* free-standing ZrO₂ slab (parent phase: monoclinic P21/c, orientation: (1̄11), cation layers: 6), bare, doped with 1 N for O and 1 F for O per 44 Å² cell, dopants in the outermost cation layer: r2SCAN+rVV10 (remark: not checked against measurements) mean cation-only coordination number of N 4, average bond length around nitrogen 2.130 Å, average q_Bader(N) -1.68 e, mean cation-only coordination number of F 2, average bond length around fluorine 2.180 Å, average q_Bader(F) -0.79 e